Computed values

Calculations on trigonal Au₃Ca₂Ga₂Pd [P3m1] with MACE-MPA-0 (machine-learned potential) yield a lowest zone-centre optic mode frequency (negative when imaginary) of 45.09 cm-1.

With PET-OMat-S (machine-learned potential), we obtain for tetragonal Ga₃MnY₂Zn₄ [P4̄m2] a lowest zone-centre optic mode frequency (negative when imaginary) of 64.46 cm-1.

With PET-OMat-S (machine-learned potential), we obtain for tetragonal AlGaNi₃Ta [P4mm] a lowest zone-centre optic mode frequency (negative when imaginary) of 99.24 cm-1.

With r2SCAN, we obtain for monoclinic AlLa₄SbSe₂ [P2/m] a lowest zone-centre optic mode frequency (negative when imaginary) of 67.73 cm-1.

Calculations on cubic CuIr₃N [Pm3̄m] with PET-OMat-S (machine-learned potential) yield a lowest zone-centre optic mode frequency (negative when imaginary) of -117.2 cm-1.

Calculations on monoclinic ordered La₄WTe₂Se₀.₅S₀.₅ [C2/m] with PET-OMat-S (machine-learned potential) yield a lowest zone-centre optic mode frequency (negative when imaginary) of -48.16 cm-1.

With PET-OMat-S (machine-learned potential), we obtain for orthorhombic Cu₃HfTa₂Zn₆ [Cmm2] a lowest zone-centre optic mode frequency (negative when imaginary) of 68.70 cm-1.

With PET-OMat-S (machine-learned potential), we obtain for Hf2Rh4NiPd [Cmmm] a lowest zone-centre optic mode frequency (negative when imaginary) of 88.64 cm-1.

With optPBE-vdW, we obtain for tetragonal S (sulfur) [I4/mmm] (P = 2 GPa) a lowest zone-centre optic mode frequency (negative when imaginary) of 189.7 cm-1.

With GFN1-xTB (tight binding), we obtain for V5MoC4 [P4/m] a lowest zone-centre optic mode frequency (negative when imaginary) of 115.2 cm-1.

With PET-OMat-S (machine-learned potential), we obtain for CeRuCr [Imma] (remark: not the ground state) a lowest zone-centre optic mode frequency (negative when imaginary) of -91.64 cm-1.

Calculations on Ga8PAs4Sb3 [R3m] with PET-MAD-S 1.6 (machine-learned potential) yield a lowest zone-centre optic mode frequency (negative when imaginary) of 28.39 cm-1.

With MACE-MPA-0 (machine-learned potential), we obtain for monoclinic AsK₂O₄Y [P2/m] a lowest zone-centre optic mode frequency (negative when imaginary) of -262.7 cm-1.

With PET-MAD-S 1.6 (machine-learned potential), we obtain for rhombohedral AuPd₂W [R3̄m] a lowest zone-centre optic mode frequency (negative when imaginary) of 47.69 cm-1.

Calculations on orthorhombic Cr₂NbO₈V [Pmmm] with PET-OMat-S (machine-learned potential) yield a lowest zone-centre optic mode frequency (negative when imaginary) of -195.3 cm-1.

Calculations on tetragonal Co₂NiW [P4/mmm] with PBEsol yield a lowest zone-centre optic mode frequency (negative when imaginary) of 138.5 cm-1.

Calculations on rhombohedral HfN₄Si₂V [R3m] with PET-OMat-S (machine-learned potential) yield a lowest zone-centre optic mode frequency (negative when imaginary) of -133.7 cm-1.

Calculations on zavaritskite (bismuth oxyfluoride) with PBEsol yield a lowest zone-centre optic mode frequency (negative when imaginary) of 68.63 cm-1.

With MACE-MPA-0 (machine-learned potential), we obtain for orthorhombic CoCu₆ [Fmmm] a lowest zone-centre optic mode frequency (negative when imaginary) of -56.30 cm-1.

With EAM (force field), we obtain for Pt4Cu3 [I4/mmm] a lowest zone-centre optic mode frequency (negative when imaginary) of 49.47 cm-1.

With r2SCAN, we obtain for UBi2O6 [P-3m1] (+1% biaxial strain in the (0001) plane) a lowest zone-centre optic mode frequency (negative when imaginary) of 61.87 cm-1, a mean high-frequency relative permittivity of 7.024, a n∞ (orientational average) of 2.650 and a birefringence (ne − no) of -0.053.

Calculations on orthorhombic Ag₂Cs₂Se₄Zr [C222] with PBEsol yield a lowest zone-centre optic mode frequency (negative when imaginary) of 32.67 cm-1.

Calculations on monoclinic FeSe₄ [C2/m] with PET-OMat-S (machine-learned potential) yield a lowest zone-centre optic mode frequency (negative when imaginary) of 102.1 cm-1.

With PET-OMat-S (machine-learned potential), we obtain for MnFePtNi [P4mm] (remark: not the ground state) a lowest zone-centre optic mode frequency (negative when imaginary) of 129.2 cm-1.

With MACE-MPA-0 (machine-learned potential), we obtain for orthorhombic Al₅Ni₂Sc [Immm] a lowest zone-centre optic mode frequency (negative when imaginary) of 49.64 cm-1.

With HISS, we obtain for rhombohedral Al₃Ta₂Ti₂ [R3̄m] a lowest zone-centre optic mode frequency (negative when imaginary) of 114.4 cm-1.

With PET-OMAD-S+D3(BJ) (machine-learned potential), we obtain for SbAsTe3 [C2/m] a lowest zone-centre optic mode frequency (negative when imaginary) of 38.59 cm-1.

With PET-OMat-S (machine-learned potential), we obtain for orthorhombic AgAl₃Y₄ [Pmm2] a lowest zone-centre optic mode frequency (negative when imaginary) of 47.93 cm-1.

With PBEsol, we obtain for CaPbTeO6 [P312] a lowest zone-centre optic mode frequency (negative when imaginary) of 79.16 cm-1, a mean high-frequency relative permittivity of 4.118 and a n∞ (orientational average) of 2.029.

Calculations on Nb4W2CoPt [R-3m] with MACE-MPA-0 (machine-learned potential) yield a lowest zone-centre optic mode frequency (negative when imaginary) of 97.31 cm-1.

Calculations on tetragonal ordered Mg₀.₂₅Cd₀.₂₅Zn₀.₅O [I4̄2m] with MACE-MPA-0 (machine-learned potential) yield a lowest zone-centre optic mode frequency (negative when imaginary) of 104.8 cm-1.

Calculations on SiSn [P63mc] (+1% biaxial strain in the (0001) plane) with r2SCAN yield a lowest zone-centre optic mode frequency (negative when imaginary) of 52.67 cm-1.